Simulation summary

[r²SCAN on r²SCAN+rVV10 geometries] methylated silica glass (SiCOH) with three Si atoms for every two methyl groups (simulation cell Si27C18O45H54), one Kr atom, most stable site in a single supercell, center 2.77 Å from the nearest unperturbed host atom, shortest guest–host distance d(Kr–H) = 2.90 Å (remark: not checked against measurements; the glass is a bond-switching model): incorporation energy E_inc (free-gas reference, negative means bound) = -0.03 eV